{"compound": "reaction MoHCp(CO)2* → MoCp(CO)2* + H* on Mo(110)", "method": "harmonic transition-state theory on RPBE//rev-vdW-DF2", "log10 of the forward rate constant in s⁻¹ (200 °C)": 13.0, "log10 of the forward rate constant in s⁻¹ (300 °C)": 13.1, "log10 of the forward rate constant in s⁻¹ (400 °C)": 13.1, "log10 of the backward rate constant in s⁻¹ (300 °C, per site at unit coverages)": 9.3}
{"compound": "bond scission of adsorbed CH2CHCHCH2O that gives CH2CHCHCH2* and O* on ruthenium (10-15)", "method": "harmonic transition-state theory on RPBE//rev-vdW-DF2", "log10 of the forward rate constant in s⁻¹ (200 °C)": 5.5, "log10 of the forward rate constant in s⁻¹ (300 °C)": 6.9, "log10 of the forward rate constant in s⁻¹ (400 °C)": 7.9, "log10 of the backward rate constant in s⁻¹ (300 °C, per site at unit coverages)": -3.6}